We ran DFT-PBEsol on Hf0.25Zr0.75O2 (polar orthorhombic Pca2₁) doped with Al on 6.25% of the cation sublattice and charge-balanced by vacancies on 1.56% of O sites (at zero stress, single quasirandom Zr23Hf7Al2O63 supercell without domain walls, tensor axes: 1 long axis, 3 along P (P = 0 in fluorite)) (remark: not checked against measurements) and found that its piezoelectric tensor component e31 is -1.52 C/m2, its piezoelectric tensor component e32 is -1.85 C/m2, its piezoelectric tensor component e15 is -0.29 C/m2 and its piezoelectric tensor component e24 is 1.05 C/m2.